DFT results

K2Al2SeSTe2 (C2) by DD-r2SCANH => calculated band gap 4.26 eV
TiHf$_{3}$Se$_{8}$ (R$\bar{3}$m, #166) by r2SCAN+D3(BJ) => calculated band gap 0.32 eV
VTi$_{2}$CN$_{2}$(001) slab (I4/mmm, #139), 12.7 Å film by HISS => calculated band gap 0.00 eV
Bi$_{2}$Mn$_{2}$Ba (I4/mmm, #139) by HSE12 (remark: not the ground state) => calculated band gap 0.00 eV
In2GaAs3 (Cmc21), (100) surface, 4.1 Å film by DFT (r2SCAN) => calculated band gap 2.16 eV
PdLi$_{2}$Br$_{6}$ (P$\bar{3}$1m, #162) by HSE06+D3 => calculated band gap 2.18 eV
NaFeF3 (Pnma), (100) surface, 8.5 Å film by hybrid DFT (HSE06) => calculated band gap 3.23 eV
AlScN$_{2}$ (Pmc2$_{1}$, #26) by DFT (r2SCAN) (remark: doubtful: it relaxed to a cell whose proportions differ from the given one's by over 8%) => calculated band gap 3.41 eV